First-principles data

Within r²SCAN+rVV10, the reaction Si-C + HCl → Si-Cl + H-C of one molecule with one Si-C bond in amorphous silicon oxycarbide with 9% C and no H (modelled as Si42C10O64) (at one 1.97 Å bond picked for a low transition state, with the attacked Si bonded to 2 O and 2 C, and the leaving C to 4 Si at angles of 84°, 104° and 129° to the bond) (remark: the glass is a bond-switching model) is found to have a zero-point correction to the energy of the molecule beside the bond before it reacts (relative to the free gas and the empty glass) of 0.05 eV, a zero-point correction to the transition-state energy (relative to the free gas and the empty glass) of -0.01 eV and a zero-point correction to the reaction energy (from the free gas and the empty glass) of 0.16 eV.
Within r²SCAN+rVV10, the reaction Si-O + NH3 → Si-NH2 + H-O of one molecule with one Si-O bond in amorphous Zn₂SiO₄ network (for one 1.6 Å Si–O bond chosen for a low-energy transition state, attacked Si bonded to 4 O, leaving O bonded to 1 Si and 1 Zn with a bond angle of 109°) (remark: a learned potential made the glass; other bonds change too; includes a lasting rearrangement of the glass) is found to have a zero-point correction to the energy of the molecule beside the bond before it reacts (relative to the free gas and the empty glass) of 0.16 eV and a zero-point correction to the reaction energy (from the free gas and the empty glass) of 0.13 eV.
Within r²SCAN+rVV10, the reaction Si-C + HCl → Si-Cl + H-C of one molecule with one Si-C bond in a-SiC:H (42 at.% H, Si₄₀C₄₄H₆₀) (for cleavage of one typical Si–C bond of length 1.92 Å, Si center bound to 4 C, departing C bound to 2 H and 2 Si, angles at C of 103°, 109° and 120° to the bond) (remark: the glass is a bond-switching model) is found to have a zero-point correction to the energy of the molecule beside the bond before it reacts (relative to the free gas and the empty glass) of 0.09 eV, a zero-point correction to the transition-state energy (relative to the free gas and the empty glass) of 0.02 eV and a zero-point correction to the reaction energy (from the free gas and the empty glass) of 0.20 eV.